compound, system, method, remark, result
zincblende gallium monoarsenide, "Si_As–Ga_As pair, charge +1, spin 1, about Cs symmetry, nucleus: Ga with 3 As at 2.43 to 2.46 Å and 1 Ga at 2.58 Å, 2.58 Å from the atom with the most spin", HSE06, the ground state is unsure, net spin on the atom (in its Voronoi cell) 0.151 electrons; net s spin on the atom (in its PAW sphere) 0.008 electrons; net p spin on the atom (in its PAW sphere) 0.109 electrons; net d spin on the atom (in its PAW sphere) 0.015 electrons
the gas-phase ligand exchange RuCl4 + SiH2I2 → RuCl3I + SiH2ClI, -, ωB97M-V//ωB97X-D3(BJ), "not checked against measurements; a ground state's spin is unsure; part of the path wasn't followed, so the barrier may be higher", "activation enthalpy at 298 K (from separated reactants, singlet path) 67.6 kJ/mol"
amorphous phase of In-Ga-Zn-O with 2:3:1 cation stoichiometry, "O atom (bonded to 3 Ga; 3.01 Å from the defect) at an O vacancy holding one H (charge +1; as H on metal; the missing O was bonded to 2 In and 2 Ga; nearest metals Ga at 1.9 Å, Ga at 2.2 Å, In at 2.4 Å, In at 2.4 Å and Zn at 3.5 Å)", r2SCAN, "not checked against measurements; a learned potential made the glass; without the cell's charged background, about 0.2 eV higher per unit of positive charge; with the core hole its sign may differ", initial-state O 1s binding-energy shift (relative to its element's mean in the defect-free film) 0.78 eV; initial-state O 1s binding-energy shift (relative to the same atom without the defect) 0.03 eV
hydroxyl-covered monoclinic HfO2(-111) with OH densities of 2.3 nm⁻² (terminal) and 2.3 nm⁻² (bridging), "surface O atom (bonded to 3 Hf, and to W of the adsorbate; 1.0 Å below the adsorbate-free surface's top heavy atom) beside intact adsorbed W(NtBu)2(NMe2)2, adsorbed at an areal density of 0.57/nm²", PBEsol ΔSCF on r²SCAN+rVV10 geometries, "its lab check passed, but had no case like this; at best metastable, as a reacted form is lower", "core-level O 1s binding energy (from the vacuum level of the adsorbate-free surface, calibrated to one measured line) 535.32 eV; core-level O 1s binding-energy shift (relative to the substrate's own line) -0.03 eV"